When a (110) film of Au4Si (about 8 Å thick, with Cu for the outermost Au) is calculated with HSE06, the electron affinity is 4.5 eV.
We ran r²SCAN+SOC on a neutral S-on-Te antisite (site 1 of 2) in Y8As3Te4S (R-3m) (32-atom cell) and found that its density of states within about 0.4 eV of the Fermi level is 0.372 states/eV per atom.
We ran HSE06 on the (100) surface plane of AgCu₂Al intermetallic (Pmmn, no. 59) (12.9 Å film) (remark: doubtful: it includes the strain energy of another functional's geometry) and found that its surface energy is 1.2 J/m2.
When AgCu7 (P4/mmm) is calculated with r²SCAN, the density of states within about 0.2 eV of the Fermi level is 0.277 states/eV per atom.
When Ga₆InAlTe₆S₂ (Cm, no. 8) is calculated with HSE06+D3, the volume is 29 Å³/atom.
We ran PBEsol on a neutral vacant Ga site (Vac_{Ga}) in BaZn₃Ga₄ intermetallic (P4/mmm, no. 123) (32-atom cell, from the pure elements) and found that its formation energy is 1.3 eV.
We ran vdW-DF-cx on the (11-20) surface plane of HgCd₂SSe₂ (P3m1, no. 156) (10.6 Å film) and found that its ionization energy is 5.6 eV.
We ran PBEsol on W at the Pu position (W_{Pu}) in B1 PuSb (6.25% W) and found that its lattice constant a is 6.112 Å, its mean distance from the doped site to its 6 nearest neighbours is 2.855 Å and its change in volume per atom is -2.140 %.
We ran rev-vdW-DF2 on V2TaMoS8 (Imm2) and found that its formation energy is -1.1 eV/atom.
When a neutral vacant La site (Vac_{La}) (17-fold site) in Mg₄La₂RhAg intermetallic (Amm2, no. 38) (32-atom cell) is calculated with PBEsol, the density of states within about 0.4 eV of the Fermi level is 0.634 states/eV per atom.
When neutral antisite vanadium on the Mo sublattice (site 2 of 3) in VMo₃S₅Se₃ (P3m1, no. 156) (36-atom cell, from the pure elements) is calculated with r²SCAN+D3(BJ), the formation energy is 0.0 eV.
We ran r²SCAN+rVV10 on the (100) surface plane of CoPSe (P2₁/c, no. 14) (5.5 Å film) and found that its surface energy is 0.9 J/m2.
When Mo₂Zn intermetallic (P-3m1, no. 164) is calculated with MS1 (remark: doubtful: it includes the strain energy of another functional's geometry), the formation energy is 0.1 eV/atom.
When Ca at the Y position (Ca_{Y}) (8-fold site) in yttrium germanide Y₅Ge₃ (P6₃/mcm, no. 193) (1 in 20) is calculated with r²SCAN, the lattice constant a is 8.500 Å, the lattice constant c is 6.459 Å, the mean distance from the doped site to its 8 nearest neighbours is 3.142 Å and the change in volume per atom is 0.329 %.
We ran r²SCAN+rVV10 on the manganese tin fluoride Mn₂SnF₆ (P-31m, no. 162) (remark: doubtful) and found that its hole mass (harmonic mean over directions) is 2.649 m_e.
When P at the As position (P_{As}) in potassium zinc arsenide KZnAs (P-6m2, no. 187) (1 in 12) is calculated with PBEsol, the substitution energy is 0.0 eV.